Computed values

crystal	space group	case	functional	magnetization M [μ_B/atom]
Mn2Au3	I4/mmm, tetragonal	+2% biaxial strain in the (001) plane	PBEsol	1.61
WV2O6	C2, monoclinic	spins ferromagnetic	LDA	0.38
MnFe6Al5	Cmmm	-	MGGAC	1.20
VSSe	Cm, monoclinic	-	optB88-vdW	0.28